DFT results

r2SCAN+rVV10 predicts that Sn3(P2S6)S (space group R3) has a volume per atom of 25.5 Å3/atom.

r2SCAN+rVV10 gives monoclinic Mo₂BrF₅ (space group Cm) a net magnetization of 0.00 μB per atom.